First-principles data

r²SCAN predicts that a (0001)-oriented BaNi<sub>3</sub>Si<sub>2</sub> surface in #194 (no spin) has a work function Φ of 2.11 eV. r2SCAN+rVV10 gives a (10-10)-oriented AuSb surface in #194 a work function Φ of 4.52 eV. r²SCAN gives a (11-20)-oriented MnNi<sub>3</sub>Ge<sub>2</sub> surface in #194 a work function Φ of 4.76 eV. r²SCAN gives a (10-12)-oriented Hf<sub>2</sub>Ti<sub>3</sub>Ge<sub>3</sub> surface in #193 a work function Φ of 4.05 eV. r2SCAN+rVV10 predicts that the (102) surface of Cu2SeBr in I-42d has a work function Φ of 5.63 eV. r²SCAN gives a (001)-oriented HfVW surface in #74 a work function Φ of 3.70 eV. r2SCAN+rVV10 predicts that a (0001)-oriented Pb<sub>3</sub>Se<sub>4</sub> surface in #166 has a work function Φ of 6.00 eV. r²SCAN gives a (11-20)-oriented La<sub>3</sub>Pd<sub>4</sub> surface in #148 a work function Φ of 3.29 eV.